First-principles data

| formula | space group | case | theory | remark | result |
|---|---|---|---|---|---|
| Nb3Sb2 | R-3m | - | MACE-MPA-0 (machine-learned potential) | without LO-TO splitting | highest phonon wavenumber at q = 0 (without LO–TO splitting) 193 cm^-1 |
| In$_3$PAsSb | Pm | uniaxially strained by -2.4% along [100] | PBEsol | - | R at 589 nm 40.57 %; RI at 589 nm 3.915; RI at 193 nm 0.884; k at 193 nm 2.244 |
| Sn4ZnTe5 | R-3m | - | PBEsol | - | atomic volume 29 Å^3/atom |
| WB$_2$ | R$\bar{3}$m | - | HSE06 | - | formation energy from the elements -0.3 eV/atom |
| C$_8$H$_6$S$_2$ | P2$_1$/c | - | HSE06+D3 | - | calculated band gap E$_g$ 3.5 eV |
| Mn5Co6Si | Immm | - | BEEF-vdW | - | calculated band gap E$_g$ 0.0 eV |
| Sc$_2$Sn$_2$Te$_5$ | P$\bar{3}$m1 | - | r2SCAN+rVV10 | - | calculated lowest direct bandgap 0.606 eV |
| Bi$_2$AlIn | Fdd2 | - | MACE-MPA-0 (machine-learned potential) | - | atomic volume 36 Å^3/atom |
| Ag$_3$Mn | Pm$\bar{3}$m | - | SevenNet-l3i5 (machine-learned potential) | not the ground state | formation energy from the elements 0.2 eV/atom |
| HI$_3$ | P2$_1$/m | - | r2SCAN+D3(BJ) | - | atomic volume 38 Å^3/atom |
| Cr$_2$Sc$_2$Sr$_3$As$_2$O$_5$ | I4/mmm | cell parameters taken from Ba$_3$Sc$_2$Cr$_2$As$_2$O$_5$ | r2SCAN | - | total magnetic moment per atom 0.0 μB per atom |
| CrNaTe$_2$ | P$\bar{3}$m1 | - | HSE06 | - | max. atomic spin moment m$_s$ 3.363 μ_B |